Calculated properties

With DFT-r2SCAN, we obtain for ReS8VW2 (space group Imm2) a calculated energy band gap of 0.65 eV.